{"formula": "La4Sb2Sn", "sg": "I-42d, tetragonal", "xc": "DFT-r2SCAN", "shear modulus [GPa]": 27, "Young's modulus [GPa]": 70}
{"formula": "AuGaK", "sg": "P213, cubic", "xc": "DFT-r2SCAN", "formation energy [eV/atom]": -0.34}
{"formula": "WGe2 on Cd2SeTe(001)", "xc": "DFT-r2SCAN", "interface energy [J/m²]": 1.37}
{"formula": "junction between ZnSe0.5Te0.5 and ZnS0.6875Se0.3125 grown on GaAs(001)", "xc": "HSE06+SOC", "electron barrier from the first layer into the second [eV]": -0.227, "hole barrier from the first layer into the second [eV]": 0.990, "computed first layer's gap [eV]": 1.92, "computed second layer's gap [eV]": 2.68}
{"formula": "olivine-type BeAl2O4 (101)/cubic MgAl2O4 (111) heterojunction", "xc": "r²SCAN+rVV10 with HSE06 band edges", "valence offset (film less substrate) [eV]": -0.113, "conduction offset (film less substrate) [eV]": 1.02}
{"formula": "fluorite-type NiSi2 (111)/rhombohedral AlF3 (0001), coincidence cell 2", "xc": "r²SCAN+rVV10", "shortest distance across [Å]": 1.77, "interface dipole [eV]": -2.62}
{"formula": "bcc Li (100)/cubic TiIr3 (100)", "xc": "r²SCAN+rVV10", "work of separation [J/m²]": 3.30, "shortest distance across [Å]": 2.55, "contact potential [eV]": -2.08}
{"formula": "hexagonal MoS2 (0001)/cubic GaAs (110) heterojunction", "xc": "r²SCAN+rVV10 with HSE06 band edges", "valence offset (film less substrate) [eV]": -0.496, "conduction offset (film less substrate) [eV]": -0.356}
{"formula": "tetragonal InGaP2 (100) [zincblende (110)]/cubic ZrO2 (110) heterojunction", "xc": "r²SCAN+rVV10 with HSE06 band edges", "valence offset (film less substrate) [eV]": 3.24, "conduction offset (film less substrate) [eV]": 0.0222}
{"formula": "junction between Al0.1875Ga0.8125N and In0.0625Al0.25Ga0.6875N grown on Al0.1875Ga0.8125N(0001)", "xc": "HSE06+SOC", "electron barrier from the first layer into the second [eV]": -0.103, "computed first layer's gap [eV]": 3.60, "computed second layer's gap [eV]": 3.50}
{"formula": "P212121 Ag2GeO3(001) on P3221 SiO2(01-11), fit 2", "xc": "r²SCAN+rVV10 with HSE06 band edges", "valence offset (film less substrate) [eV]": 2.76, "conduction offset (film less substrate) [eV]": -3.87}
{"formula": "orthorhombic divanadium carbide", "xc": "r²SCAN+rVV10", "work of adhesion to Mg(0001) by r2SCAN+rVV10 [J/m²]": 2.68}
{"formula": "Ag (001) coating on Nb2O5 (111) (B-type pentoxide structure)", "xc": "r²SCAN+rVV10", "spacing [Å]": 1.97}
{"formula": "Al5NbTi2", "sg": "I4/mmm, tetragonal", "xc": "DFT-r2SCAN", "volume [Å³/atom]": 15.9}
{"formula": "WSeS/WS2 bilayer", "xc": "HSE06 with r²SCAN's spin-orbit shift", "computed lower sheet's gap [eV]": 2.04, "computed upper sheet's gap [eV]": 1.90}
{"formula": "orthorhombic BaZnOS (010)/cubic BaSnO3 (100), coincidence cell 3", "xc": "r²SCAN+rVV10", "work of separation [J/m²]": 0.703, "shortest distance across [Å]": 2.61, "interface dipole [eV]": 0.413}